DFT results

When gaseous SbS2 (name: antimony disulfide) is calculated with CCSD(T)//ωB97X-D3(BJ) (remark: not checked against measurements), the vertical ionization energy is 9.17 eV, the adiabatic ionization potential with rearrangement of the cation is 7.46 eV, the vertical electron affinity EA_v is 3.17 eV, the adiabatic electron affinity (EA_a) is 3.44 eV and the vertical detachment energy of the anion is 3.53 eV.
We ran scalar-relativistic r2SCAN on the N + Y system (two neutral atoms in free space) (lowest electronic state found) and found that its highest occupied molecular orbital energy at a separation of 1 Å is -2.75 eV, its highest occupied molecular orbital energy at a separation of 1.1 Å is -2.89 eV, its highest occupied molecular orbital energy at a separation of 1.2 Å is -3.06 eV, its highest occupied molecular orbital energy at a separation of 1.3 Å is -3.22 eV, its highest occupied molecular orbital energy at a separation of 1.4 Å is -3.33 eV and its highest occupied molecular orbital energy at a separation of 1.5 Å is -3.38 eV.
When the point defect Rh_Zr in m-ZrO2 (net spin 1 μB at charge -4 and 0 μB at charge -5, in a metastable form at charge -5) is calculated with HSE (remark: one charge is never the lowest (negative U); it has rearranged away from the named sites; a lower electronic state was found; the host also self-traps holes; such energies were too low in their lab check), the classical (Franck-Condon) emission energy for radiative hole capture at charge -5 is 3.66 eV.
We ran rev-vdW-DF2//r2SCAN+rVV10 on the reaction SiMe3(OMe) → SiMe3* + OMe* (with further changes of bonds; SiMe3(OMe) = methoxytrimethylsilane) on amorphous HfO2 surface bearing 6.7 OH groups per nm² (1.19 nm² cell) (remark: r2SCAN+rVV10 missed its lab check on barriers; a lower path may exist; one patch of a glass that a learned potential made) and found that its transition-state energy relative to the adsorbed state is 1.30 eV and its energy of the transition state with respect to the separated reactants is 0.25 eV.
When the gas-phase reaction BH2Br → BH2 + Br is calculated with PBE0-D3(BJ) (remark: not checked against measurements), the reaction enthalpy at 298 K is 442.6 kJ/mol and the entropy of reaction at 298 K and 1 bar is 123 J/(mol K).
We ran HSE on the O2 interstitial in amorphous In-Ga oxide with a cation ratio of In:Ga = 1:5 (at a site beside a void where it rests at charge 0 as a triplet O2 molecule, with O bonded to no metal, and O bonded to no metal, Fermi level at the conduction band minimum, against O2 gas) (remark: a learned potential made the glass; not checked against measurements, and a related check on crystals missed; without dispersion; one site in one model; includes a lasting rearrangement of the glass) and found that its energy of formation for charge state -1 is 0.28 eV and its energy of formation for charge state -2 is -0.29 eV.
When the point defect W_Mo in orthorhombic Mo2C [Pbcn] is calculated with optB86b-vdW on r2SCAN geometries (remark: not checked against measurements), the solution energy of W relative to bulk W and bulk Mo is 0.11 eV.
When the Ge + Br system (two neutral atoms in free space) (lowest electronic state found, spin-unrestricted) is calculated with scalar-relativistic r2SCAN, the expectation value of S² at a separation of 2 Å is 0.76.